DFT results

atomic H adsorbed on Ru(0001) precovered with 1.9 acac per nm², 1.59 nm² cell, acac: acetylacetonate by rev-vdW-DF2 -> shortest bond from adsorbate H to surface Ru 1.90 Å
SiMe3(NHSiMe3) adsorbed on bare RuAl(110), coverage 1.00 per nm², intact by r²SCAN+rVV10 (remark: at best metastable, as a reacted form is lower in r2SCAN+rVV10) -> shortest bond from adsorbate H to surface Ru 1.97 Å, largest change in C-H bond length on adsorption 0.036 Å, largest change in Si-C bond length on adsorption 0.012 Å